Compound  Space group  Case  Functional  Remark  Highest-frequency Γ mode without LO–TO splitting [cm⁻¹]
In₅GaAs₂Sb₄  C2  (001)-plane biaxial strain: +4.5%, cell clamped out of plane  GGA-PBEsol  without LO-TO splitting  187
Sc₆Sb₂PS₃  C2/m  -  r²SCAN  without LO-TO splitting  314
CsKCd₂P₂  P3̄m1  -  r²SCAN  without LO-TO splitting  270
RbSnH  P2₁/m  at the lattice parameters of KSnH  HSE  without LO-TO splitting  1567
Pb₂ZnSnS₄  Pmm2  -  PET-OMAD-S (machine-learned potential)  without LO-TO splitting  267
Be₄CdTe₅  I4̄m2  uniaxial strain ε = -0.8% along [001]  GFN1-xTB (tight binding)  without LO-TO splitting  637
HfCrC  P3m1  -  MACE-MPA-0 (machine-learned potential)  without LO-TO splitting  473
Mg₂La₂Pd  I4/mmm  +3% isotropic strain within the (001) plane  HSEsol  without LO-TO splitting  213
Ti₂NbSb  P4/mmm  -  optB88-vdW  without LO-TO splitting  238
Lu2Y2GaN5  R-3m  on the lattice of Lu2In2GaN5  r²SCAN  without LO-TO splitting  644
TiNbGa₆  P4/mmm  -  GGA-PBEsol  without LO-TO splitting  282
Mg₂BeSTe₂  Imm2  -  r²SCAN  without LO-TO splitting  461